Formula  Symmetry  System  Method  Result
LiNbO3-type SnMgO3  -  -  the Bethe-Salpeter equation (on r2SCAN's bands)  BSE-calculated electron–hole binding energy of the lowest-lying spin-singlet exciton 0.327 eV; energy of the first bright exciton relative to the lowest singlet exciton 0.000 meV; total oscillator strength of the first bright excitonic transition 0.50 per nm³
K2Si2O5  #41  gap: G0W0  the Bethe-Salpeter equation (on r2SCAN's bands)  BSE-calculated electron–hole binding energy of the lowest-lying spin-singlet exciton 1.129 eV; energy of the first bright exciton relative to the lowest singlet exciton 0.000 meV; energy spacing from the lowest singlet exciton (S1) to the first nondark one 0.000 meV; total oscillator strength of the first bright excitonic transition 0.36 per nm³; f_osc (first bright exciton, optimal polarization) 1.1 per nm³; exciton singlet–triplet splitting 118.5 meV
Na4TiSe4  Pnma  gap: HSE06  the Bethe-Salpeter equation (on r2SCAN's bands)  BSE-calculated electron–hole binding energy of the lowest-lying spin-singlet exciton 1.238 eV; energy of the first bright exciton relative to the lowest singlet exciton 267 meV; energy spacing from the lowest singlet exciton (S1) to the first nondark one 0.000 meV
Li3AgCr2O8  C2/m  -  the Bethe-Salpeter equation (on r2SCAN's bands)  BSE-calculated electron–hole binding energy of the lowest-lying spin-singlet exciton 0.834 eV; energy of the first bright exciton relative to the lowest singlet exciton 0.000 meV; total oscillator strength of the first bright excitonic transition 0.20 per nm³; f_osc (first bright exciton, optimal polarization) 0.6 per nm³; exciton singlet–triplet splitting 202.2 meV
TaAgO3  #167  -  the Bethe-Salpeter equation (on r2SCAN's bands)  BSE-calculated electron–hole binding energy of the lowest-lying spin-singlet exciton 0.217 eV; energy of the first bright exciton relative to the lowest singlet exciton 0.000 meV; exciton singlet–triplet splitting 2.6 meV
TiCoLiO4  #74  -  the Bethe-Salpeter equation (on r2SCAN's bands)  BSE-calculated electron–hole binding energy of the lowest-lying spin-singlet exciton 1.152 eV; energy of the first bright exciton relative to the lowest singlet exciton 642 meV; energy spacing from the lowest singlet exciton (S1) to the first nondark one 642 meV; total oscillator strength of the first bright excitonic transition 0.31 per nm³; f_osc (first bright exciton, optimal polarization) 0.9 per nm³; exciton singlet–triplet splitting 619.5 meV
MoPdO4  #84  -  the Bethe-Salpeter equation (on r2SCAN's bands)  BSE-calculated electron–hole binding energy of the lowest-lying spin-singlet exciton 1.078 eV; energy of the first bright exciton relative to the lowest singlet exciton 907 meV; total oscillator strength of the first bright excitonic transition 0.16 per nm³; f_osc (first bright exciton, optimal polarization) 0.5 per nm³; exciton singlet–triplet splitting 462.9 meV
AcNaS2  #141  -  the Bethe-Salpeter equation (on r2SCAN's bands)  BSE-calculated electron–hole binding energy of the lowest-lying spin-singlet exciton 0.388 eV; energy of the first bright exciton relative to the lowest singlet exciton 0.000 meV; energy spacing from the lowest singlet exciton (S1) to the first nondark one 0.000 meV; total oscillator strength of the first bright excitonic transition 0.22 per nm³; f_osc (first bright exciton, optimal polarization) 0.7 per nm³
WSb2O6  #42  -  the Bethe-Salpeter equation (on r2SCAN's bands)  BSE-calculated electron–hole binding energy of the lowest-lying spin-singlet exciton 0.400 eV; exciton singlet–triplet splitting 11.5 meV
Sn2InRbF6  #225  -  the Bethe-Salpeter equation (on r2SCAN's bands)  BSE-calculated electron–hole binding energy of the lowest-lying spin-singlet exciton 0.270 eV; exciton singlet–triplet splitting 131.3 meV
Hf3O4F4  #65  -  the Bethe-Salpeter equation (on r2SCAN's bands)  BSE-calculated electron–hole binding energy of the lowest-lying spin-singlet exciton 1.009 eV; energy of the first bright exciton relative to the lowest singlet exciton 303 meV; energy spacing from the lowest singlet exciton (S1) to the first nondark one 138 meV; total oscillator strength of the first bright excitonic transition 3.06 per nm³; f_osc (first bright exciton, optimal polarization) 9.2 per nm³; exciton singlet–triplet splitting 58.7 meV
TiOF2  #123  -  the Bethe-Salpeter equation (on r2SCAN's bands)  BSE-calculated electron–hole binding energy of the lowest-lying spin-singlet exciton 0.960 eV; energy of the first bright exciton relative to the lowest singlet exciton 60 meV; total oscillator strength of the first bright excitonic transition 9.55 per nm³; f_osc (first bright exciton, optimal polarization) 28.6 per nm³; exciton singlet–triplet splitting 106.6 meV